With HSE06 on r2SCAN geometries, we obtain for a Zn atom (bonded to 4 O at 1.93 to 2.12 Å) in a-In–Ga–Zn–O with cation ratio In:Ga:Zn = 5:1:6 (defect-free, quenched sample 6) (remark: such values missed their lab check; a learned potential made the glass) a ⁶⁷Zn quadrupole coupling constant (C_Q) of 23.2 MHz.

With PBEsol ΔSCF on HSE06 geometries, we obtain for a Si atom (bonded to 3 O at 1.62 to 1.64 Å and 1 Si at 2.41 Å; 1.2 Å from the defect's centre; 4.0 Å into the amorphous SiO2 from the interface) at an O vacancy (charge 0; 3.4 Å into the amorphous SiO2 from the interface) in a stack of film of SiO2 on (110) Si0.75Ge0.25 fully strained to Si (remark: atoms' shifts narrowly missed their lab check; one small model of the interface; the frozen core made Si's shifts 12% too large in test molecules) a ΔBE (Si 2p, same atom, with defect minus without) of -0.60 eV, a ΔE_B^initial(Si 2p) vs. the same atom without the defect of -0.11 eV and a final-state component of the Si 2p CLS vs. the same atom in the defect-free cell of -0.49 eV.

Calculations on the reaction GaI3* → GaI3(g) at the added Ga atom (originally bonded to 6 F) on GaF3(01-12) with one added GaF3 unit (2.01 nm² cell) with rev-vdW-DF2//r2SCAN+rVV10 (remark: not checked against measurements; a state may be metastable) yield an E_des of the etch product of 1.62 eV.

Calculations on a Mo atom (in Cl2MoO2; bonded to 2 O and 2 Cl, and to Cl of the surface) of reacted MoO2Cl2 (turned into Cl3MoO2 (with Cl from the slab, on Si)) on Si0.5Ge0.5(100)-(2×1), with one Cl on each dimer atom (coverage 0.82 per nm²) with r2SCAN on r2SCAN+rVV10 geometries (remark: one random arrangement of the alloy; other products may be lower) yield a net Bader charge of the molybdenum atom in the ground state of 2.44 e.